According to r2SCAN, CaPbTeO₆ (space group P312) has a heat of formation of -1.69 eV/atom.
Measurements on AgGaSe2 (I-42d) find a band gap of 1.8 eV. At the r2SCAN level, AgGaSe2 (space group P-4m2) shows a calculated E_gap of 0.33 eV.